{"formula": "CaIr2In7", "sg": "I4/mmm", "xc": "vdW-DF3-opt2", "density of states within about 0.4 eV of the Fermi energy [states/eV per atom]": 0.509}
{"formula": "TaIr4Al5", "sg": "P4/mmm", "case": "Zr_Ta defect, 1 in every 4 substituted", "xc": "r²SCAN+SOC", "density of states within about 0.4 eV of the Fermi energy [states/eV per atom]": 0.239}
{"formula": "Ba2MgRuO6", "sg": "Fm-3m", "case": "Mo_Ru defect, 1 in every 4 substituted", "xc": "DFT-HSE06", "remark": "not the ground state", "density of states within about 0.4 eV of the Fermi energy [states/eV per atom]": 0.168, "near-E_F spin polarization [%]": 99.69, "total spin moment m_s of the cell [Bohr magnetons]": 6, "maximum site-projected spin moment [Bohr magnetons]": 1.259}
{"formula": "Z phase (NbCrN)", "case": "Sn_Cr defect, 1 in every 8 substituted", "xc": "DFT-PBEsol", "density of states within about 0.4 eV of the Fermi energy [states/eV per atom]": 0.469}
{"formula": "Sr2Pd4PSb3", "sg": "P-4m2", "case": "As_P defect, 1 in every 4 substituted", "xc": "v2-sregTM", "density of states within about 0.4 eV of the Fermi energy [states/eV per atom]": 0.482}
{"formula": "Ti4In9Hg", "sg": "Pm", "case": "middle pair", "xc": "DFT-PBEsol", "remark": "doubtful: the average over energy may be far from the value at the Fermi level itself, and can even change the other way", "density of states within about 0.4 eV of the Fermi energy [states/eV per atom]": 0.714}
{"formula": "HfTaNb6", "sg": "Amm2", "xc": "DFT-PBEsol", "density of states within about 0.4 eV of the Fermi energy [states/eV per atom]": 1.378}
{"formula": "Nb2Ru2Au", "sg": "P4/mbm", "case": "V_Au (q = 0) defect, supercell of 30 atoms", "xc": "DFT-r2SCAN", "density of states within about 0.4 eV of the Fermi energy [states/eV per atom]": 0.639}
{"formula": "Hf3Ta2NbN6", "sg": "P3m1", "xc": "SCAN+rVV10", "density of states within about 0.4 eV of the Fermi energy [states/eV per atom]": 0.275}
{"formula": "MgRh3B", "sg": "C2", "case": "Cd_Mg defect, 1 in every 6 substituted", "xc": "optB86b-vdW", "density of states within about 0.4 eV of the Fermi energy [states/eV per atom]": 0.670}
{"formula": "InAlPSb", "sg": "P3m1", "case": "Bi substituting for Sb, 5.56% Bi", "xc": "MS-B86bl", "density of states within about 0.4 eV of the Fermi energy [states/eV per atom]": 0.083}
{"formula": "HfW3C4", "sg": "P-1", "case": "Nb substituting for W (site 2 of 2), 1 in 12", "xc": "DFT-HSE06", "remark": "doubtful: the cells may differ in a second way, such as a distortion that only some of them made, so their differences needn't come from the stated change", "density of states within about 0.4 eV of the Fermi energy [states/eV per atom]": 0.228}
{"formula": "monoclinic Pt3Si", "case": "Pb_Si defect, 1 in every 8 substituted", "xc": "r²SCAN+rVV10", "density of states within about 0.4 eV of the Fermi energy [states/eV per atom]": 0.319}
{"formula": "Y4RhAl", "sg": "F-43m", "xc": "MS0", "density of states within about 0.4 eV of the Fermi energy [states/eV per atom]": 0.759}
{"formula": "ScNi9In2", "sg": "C2/m", "case": "Pb_In defect, 1 in every 6 substituted", "xc": "HSEsol", "remark": "doubtful: the cell isn't fully relaxed", "density of states within about 0.4 eV of the Fermi energy [states/eV per atom]": 0.340, "near-E_F spin polarization [%]": -16.68, "total spin moment m_s of the cell [Bohr magnetons]": 17.04, "maximum site-projected spin moment [Bohr magnetons]": 0.843}
{"formula": "BaMgIn3", "sg": "I4mm", "xc": "AM05", "density of states within about 0.4 eV of the Fermi energy [states/eV per atom]": 0.362}